formula; symmetry; system; method; work of adhesion to the (0001) sapphire surface by machine-learned force field (MLFF-optimised structure, not DFT-optimised) [J/m²]; adhesion-to-cohesion ratio on sapphire(0001) from a machine-learned interatomic potential (structure optimised by the potential, not by DFT); energy of the interface with α-alumina(0001), calculated and optimised with a machine-learning interatomic potential without DFT relaxation [J/m²]
AlV14N15; R-3m; partner: sapphire(0001), face: (0 0 1); a learned potential, on a structure that it relaxed and DFT didn't; 3.95; 0.44; 2.51